First-principles data

At the rev-vdW-DF2 level, C$_2$H$_3$AgClN (P2$_1$/m) (P = 1.5 GPa) shows an electron effective mass m* of 1.63 m0.
At the r²SCAN+rVV10 level, BaAl$_2$ZrO$_6$ (P2$_1$/c) shows a calculated band gap E$_g$ of 4.60 eV.